First-principles data

- TiTaCN (R3m), neutral vacancy on the Ti sublattice (VTi), 28-atom supercell, referenced to the pure elements: DFT-PBEsol defect formation energy 4.32 eV
- HfWO4 (P21), neutral O vacancy (site 4 of 4), 24-atom cell, from the pure elements: DFT-PBEsol defect formation energy 5.63 eV
- β-MoTe₂, neutral vacancy on the Te sublattice (VTe) (site 1 of 4), molybdenum-rich, 24 atoms/cell: PBE+D3(BJ) defect formation energy 2.72 eV
- CaSrF₄ (R3̄m), neutral vacancy on the Ca sublattice (VCa), 24-atom supercell, referenced to the pure elements: SevenNet-0+D3(BJ) (machine-learned potential) defect formation energy 13.98 eV
- NbSiC2 (P63mc), neutral Si-on-Nb antisite, 32-atom cell, from the pure elements: DFT (r2SCAN) defect formation energy -0.11 eV
- Zn₃S₂Se (I4̄m2), neutral S self-interstitial (Sᵢ), in-plane strain: -1.5% biaxial, plane: (001), cell size: 30 atoms, μ_i = μ_i(pure element): DFT (LDA) (remark: doubtful: it includes the strain energy of another functional's geometry) defect formation energy 1.80 eV
- W₃S₄Se₂ (Cm), neutral vacancy on the W sublattice (VW) (next to 5 S and 1 Se), 27-atom supercell, referenced to the pure elements: PET-OMat-S (machine-learned potential) (remark: doubtful: it includes the strain energy of another functional's geometry) defect formation energy 5.32 eV
- GeSb2Te4 (R3m), neutral Te vacancy (next to 3 Sb), 28-atom cell, from the pure elements: rev-vdW-DF2 defect formation energy 1.52 eV
- BaTiO₃ (Pm), neutral vacancy on the Ti sublattice (VTi), 30-atom supercell, referenced to the pure elements: PET-OMat-S+D3(BJ) (machine-learned potential) (remark: doubtful) defect formation energy 14.15 eV
- Pb₃Cd₂S₃Te₂ (Cm), neutral Pb on the Cd site (PbCd) (next to 6 Te), 30-atom supercell, referenced to the pure elements: DFT-PBEsol (remark: doubtful) defect formation energy 0.06 eV
- K₂PdCl₄ (P4/mmm), neutral vacancy on the K sublattice (VK), in-plane strain: +0.75% biaxial, plane: (001), cell size: 28 atoms, μ_i = μ_i(pure element): PET-OMat-S (machine-learned potential) defect formation energy 4.09 eV
- GaAlN2 (P3m1), neutral Al interstitial, under +2% of biaxial strain in the (0001) plane, 32-atom cell, from the pure elements: DFT (LDA) (remark: doubtful: it includes the strain energy of another functional's geometry) defect formation energy 6.20 eV
- NaScZn₄As₄ (P1̄), neutral Zn on the As site (ZnAs) (next to 1 Na, 2 Sc and 4 Zn), 30-atom supercell, referenced to the pure elements: PET-MAD-S 1.6+D3(BJ) (machine-learned potential) defect formation energy 2.62 eV
- rock-salt MgS (Fm3̄m), neutral vacancy on the Mg sublattice (VMg), magnesium-rich, 54 atoms/cell: DFT (r2SCAN) defect formation energy 6.00 eV
- In₃GaAl₂N₆ (P3m1), neutral vacancy on the N sublattice (VN) (next to 1 Ga and 3 In), 36-atom supercell, referenced to the pure elements: PET-OMat-S (machine-learned potential) defect formation energy 0.95 eV
- GeSiO4 (P21/c), neutral Ge-on-Si antisite, 36-atom cell, from the pure elements: SCAN (remark: doubtful: it includes the strain energy of another functional's geometry) defect formation energy 3.13 eV
- 1T-NbS₂ (P3̄m1), neutral H interstitial (Hᵢ), 27-atom supercell at +1% equibiaxial strain parallel to (0001), Nb-rich growth conditions: PBE+D3(BJ) defect formation energy -0.12 eV
- GaAlP2 (P3m1), neutral Al vacancy (site 2 of 3), 36-atom cell, from the pure elements: PW91 (remark: doubtful: it includes the strain energy of another functional's geometry) defect formation energy 4.83 eV
- TaWS₄ (Cm), neutral Ta self-interstitial (Taᵢ), 36-atom supercell, referenced to the pure elements: PET-OMAD-S (machine-learned potential) (remark: doubtful: it includes the strain energy of another functional's geometry) defect formation energy -0.39 eV
- V6HgGe (Pm-3), neutral Ge-on-Hg antisite, 32-atom cell, from the pure elements: DFT-PBEsol defect formation energy -2.48 eV
- Mg₄HfTiO₈ (P222₁), neutral vacancy on the Mg sublattice (VMg) (site 2 of 3), 28-atom supercell, referenced to the pure elements: SevenNet-0+D3(BJ) (machine-learned potential) defect formation energy 8.27 eV
- AlBP₂ (R3m), neutral Li interstitial (Liᵢ), 28-atom supercell, referenced to the pure elements: DFT-PBEsol defect formation energy 0.46 eV
- MgC₄H₄O₄ (C2), neutral vacancy on the O sublattice (VO) (site 1 of 2), 26-atom supercell, referenced to the pure elements: DFT (r2SCAN) (remark: doubtful: it includes the strain energy of another functional's geometry) defect formation energy 4.99 eV
- HfTiGeSi3 (C2), neutral B interstitial, 36-atom cell, from the pure elements: DFT-PBE (remark: doubtful: it includes the strain energy of another functional's geometry) defect formation energy 0.85 eV
- CuAl₅ (Cmmm), neutral vacancy on the Al sublattice (VAl) (site 3 of 3), aluminum-rich, 36 atoms/cell: DFT-PBEsol defect formation energy 0.80 eV
- Pb₂SSe (P4/nmm), neutral S on the Se site (SSe), 32-atom supercell, referenced to the pure elements: DFT-PBE defect formation energy 0.03 eV
- ScAlN2 (C2/m), neutral N vacancy (next to 4 Al and 2 Sc), 32-atom cell, from the pure elements: DFT-PBEsol defect formation energy 3.58 eV
- SnGeSb₂Te₅ (Cm), neutral Te self-interstitial (Teᵢ), 36-atom supercell, referenced to the pure elements: DFT (r2SCAN) (remark: doubtful: it includes the strain energy of another functional's geometry) defect formation energy 1.22 eV
- PdPt₅GeSi₅ (P4mm), neutral vacancy on the Si sublattice (VSi) (site 3 of 5), 48-atom supercell, referenced to the pure elements: r2SCAN+D3(BJ)-ATM (remark: doubtful: it includes the strain energy of another functional's geometry) defect formation energy 0.61 eV
- GeSi₉ (R3m), neutral vacancy on the Si sublattice (VSi) (site 1 of 9), germanium-rich, 30 atoms/cell: SevenNet-l3i5 (machine-learned potential) defect formation energy 2.46 eV
- Ge5Si2C (P3m1), neutral C-on-Si antisite (next to 4 Ge), under -0.5% of biaxial strain in the (0001) plane (on the ordered crystal's own axes), 32-atom cell, from the pure elements: PW91 (remark: doubtful: it includes the strain energy of another functional's geometry) defect formation energy 1.09 eV
- Sr₂TiO₄ (Immm), neutral vacancy on the Ti sublattice (VTi), in-plane strain: -0.75% biaxial, plane: (100), cell size: 35 atoms, μ_i = μ_i(pure element): DFT-PBEsol defect formation energy 15.18 eV